Compound & Space group & Case & Functional & Smallest-magnitude principal value of the ¹³C hyperfine tensor [MHz] & ¹³C hyperfine principal value A2 (intermediate in magnitude) [MHz] & Principal ¹³C hyperfine coupling constant of largest magnitude [MHz] & Core contribution to A_iso(¹³C) [MHz] \\
\hline
4H-SiC & P63mc & interstitial Fe, 4H polytype, charge -1, spin 1/2, about C1 symmetry, nucleus: C with 4 Si at 1.78 to 1.94 Å and 1 Fe at 2.02 Å, 2.02 Å from the atom with the most spin & hybrid DFT (HSE06) & -5.04 & -10.1 & -11.1 & 0.34 \\